4H-SiC (P63mc), C on Si's site next to N on C's site, 4H polytype, charge 0, spin 1/2, on the hexagonal site of C and the quasi-cubic site of Si, about Cs symmetry, nucleus: Si with 4 C at 1.88 to 1.94 Å, 3.05 Å from the atom with the most spin, mean of 2 alike; DD-PBE0 on HSE06 geometries (remark: the isotropic part lacks core polarization); isotropic ²⁹Si hyperfine coupling a -20.0 MHz; axial ²⁹Si hyperfine coupling b (A∥ = a + 2b) -1.98 MHz
Si, Ga substitutional complexed with a Pt substitutional, charge 0, spin 1/2, about Cs symmetry, nucleus: Si with 1 Pt at 2.33 Å and 3 Si at 2.35 to 2.39 Å, 2.33 Å from the atom with the most spin, mean of 2 alike; r2SCAN on HSE06 geometries (remark: the isotropic part lacks core polarization); isotropic ²⁹Si hyperfine coupling a -19.3 MHz; axial ²⁹Si hyperfine coupling b (A∥ = a + 2b) -6.06 MHz